Formula & Space group & System & Method & Remark & Result \\
\hline
Sr₂LaInTe₄ & #10 & point defect V(Te)⁰ (next to 1 In, 2 La and 3 Sr), supercell size: 32 atoms & DFT (PBEsol) & doubtful: the moment doesn't fit the electron count, so bands are partly filled on this k-mesh & total magnetic moment per cell 0.806 μB; maximum site-projected spin moment 0.101 μB \\
Sc2RuSn & P4/mmm & - & MACE-MPA-0 (machine-learned potential) & - & elastic modulus C44 42.11 GPa; Poisson's ratio (Hill) 0.293; polycrystalline longitudinal elastic wave velocity vl 4.405 km/s; transverse elastic wave velocity in the polycrystal 2.383 km/s; θD^el 292.9 K \\
Cd5OS4 & I-4m2 & - & DFT (PBEsol) & without LO-TO splitting & maximum zone-center phonon frequency (no LO-TO splitting) 360 cm^-1 \\
La6ZnIn & I4/mmm & - & r2SCAN meta-GGA & - & cell volume per atom 32.9 Å^3/atom \\
Fe₂Pt₃ & #43 & (100) slab, 9.2 Å thin film & r²SCAN+rVV10 & - & electronic DOS in a window of about ±0.2 eV centered on the Fermi energy 0.636 states/eV per atom; spin polarization P close to the Fermi level -48.65 %; maximum site-projected spin moment 3.447 μB \\
Ba₃YSb₃ & #15 & point defect V(Y)⁰, 28-atom cell, chemical potentials of the pure elements & r2SCAN meta-GGA & - & energy of formation 4.49 eV \\
chromium aluminium carbide & #166 & (112̄0) slab, 8.4 Å thin film & DFT (PBEsol) & - & E_surf 2.82 J/m2 \\
Tl₂SeI₄ & #139 & point defect Oᵢ⁰, 28-atom cell, chemical potentials of the pure elements & HSE06 hybrid DFT & doubtful: it includes the strain energy of another functional's geometry & energy of formation -0.64 eV \\
La₆PSb₅ & #12 & - & HSE06 hybrid DFT & - & computed Eg 0.00 eV \\
gadolinium oxytelluride & #139 & (101) slab, 3.7 Å thin film & HSE06 hybrid DFT & - & maximum site-projected spin moment 6.852 μB \\
TiIrO₄ & #31 & point defect Ir(Ti)⁰, supercell size: 48 atoms & r2SCAN meta-GGA & - & electronic DOS in a window of about ±0.4 eV centered on the Fermi energy 0.320 states/eV per atom \\
Cd₂HfSnO₆ & #146 & point defect V(O)⁰ (site 2 of 2), supercell size: 30 atoms & HSE06 hybrid DFT & doubtful: a label or description may not fit the structure that was computed & computed largest energy gap near the Fermi level 2.231 eV; computed HOMO-LUMO energy gap ΔEHL 2.231 eV \\